DFT (PBEsol) run on hexagonal rubidium scandium oxide RbScO2 (P63/mmc), -2% uniaxial strain along [1-100] finished: lowest optical phonon at the zone centre (negative if imaginary) = 70.07 cm⁻¹, mean electronic relative permittivity = 4.130, long-wavelength refractive index (mean over directions) = 2.032
N12 run on Cu2HgSiS4 (Pc) finished: mean electron effective mass = 0.22 electron masses
DFT (PBEsol) run on orthorhombic cesium magnesium zinc arsenide CsMgZn3As3 (Pmm2) (remark: doubtful: the gap is so narrow that the bands may be inverted) finished: hole mass (harmonic mean over directions) = 0.250 m_e
r2SCAN+SOC run on tetragonal intermetallic ScPt2Zn (I4/mmm) finished: computed band gap = 0.0 eV
PBEsol+DMFT run on monoclinic palladium arsenide PdAs2 (C2/c) finished: largest lasting moment of a d shell in the paramagnet = 0.018 μB, largest instantaneous moment of a d shell = 0.759 μB
HSE06 hybrid DFT run on tetragonal intermetallic TiAuIn2 (P4/mmm) finished: lowest optical phonon at the zone centre (negative if imaginary) = 57.01 cm⁻¹
DFT (PBEsol) run on BaSr3Li4Sb4 (C2/m) finished: hole mass (harmonic mean over directions) = 0.179 m_e, shear modulus (Hill average) = 27.74 GPa, Young's modulus (Hill average) = 65.77 GPa, Poisson's ratio (Hill average) = 0.185, longitudinal speed of sound in a polycrystal = 3.985 km/s
DFT (PBEsol) run on tetragonal CaB2C2 (I4/mcm) finished: volume = 10 Å³ per atom
optB86b-vdW run on triclinic Al2TeSeAt2 (P-1) (remark: doubtful) finished: mean electron effective mass = 0.40 electron masses
HSE06 hybrid DFT run on cubic lanthanum ruthenium antimonide La3RuSb (Pm-3m) finished: density of states within about 0.2 eV of the Fermi level = 0.710 states/eV per atom, shear modulus (Hill average) = 22.65 GPa, Young's modulus (Hill average) = 59.91 GPa, Poisson's ratio (Hill average) = 0.323, longitudinal speed of sound in a polycrystal = 3.596 km/s, transverse speed of sound in a polycrystal = 1.841 km/s
PET-OMAD-S (machine-learned potential) run on orthorhombic intermetallic ZnSc2In (Cmcm) finished: shear modulus (Hill average) = 33.12 GPa, Young's modulus (Hill average) = 86.43 GPa, Poisson's ratio (Hill average) = 0.305, longitudinal speed of sound in a polycrystal = 4.570 km/s, transverse speed of sound in a polycrystal = 2.422 km/s, elastic Debye temperature = 297.6 K
DFT (PBEsol) run on Al3NPAs (P3m1), -0.5% biaxial strain in the (11-20) plane finished: volume = 17 Å³ per atom